We ran r2SCAN+rVV10 on trigonal Ba2ThP2 [#164] and found that its mass per unit volume is 5.14 g/cc, its atomization energy per atom is 4.88 eV/atom and its DOS(E_F) is 0.531 per eV per atom. We ran r2SCAN meta-GGA on orthorhombic NaSr2GdO4 [#65] and found that its net spin moment is 0.00 μ_B/atom. We ran r2SCAN, with faces that PET-OMat relaxed and DFT didn't on cubic AcS [#225] and found that its E_f of a 5 nm particle (ML-relaxed slabs, no DFT relaxation) is -2.174 eV/atom. When monoclinic ordered ScOI0.5Br0.5 [#12] is calculated with HSE06+D3, the formation energy per atom is -2.90 eV/atom. We ran r2SCAN meta-GGA on tetragonal YRuSi [#129] and found that its atomic volume is 19.2 A^3/atom. We ran r2SCAN+rVV10 on BaSbO2Br [P4/nmm] and found that its formation energy per atom is -2.06 eV/atom. We ran r2SCAN meta-GGA on EuRhIn2 [Cmcm] and found that its largest atomic magnetic moment is 6.73 μB, its J_s is 0.88 T, its magnitude of the spin polarization at the Fermi level is 39 % and its lowest energy among non-FM spin configurations, referenced to FM is 6 meV per magnetic atom. When BAs doped to 10^19.43 cm⁻³ with beryllium and grown at 700 °C with the anion chemical potential a fraction 0.25 of the way from the anion-poor to the anion-rich limit is calculated with r2SCAN (remark: an upper limit), the log10 of the compensating charge concentration in cm⁻³ is 12. We ran r2SCAN meta-GGA on tetragonal DyTi2Ga4 [#139] and found that its atomic volume is 17.6 A^3/atom. We ran learned potential, on a structure that it relaxed and DFT didn't on the (110) face of tetragonal Mo2AlB2 [#127] and found that its ΔE_N* (MLFF energy and relaxation, not DFT-relaxed) is -1.66 eV. We ran r2SCAN+rVV10 on the (001) face of monoclinic HfSeS [#11] and found that its valence band maximum below the vacuum level is 6.16 eV. We ran r2SCAN meta-GGA on Mg3Ti2O5 [P-3m1] and found that its formation energy per atom is -2.85 eV/atom.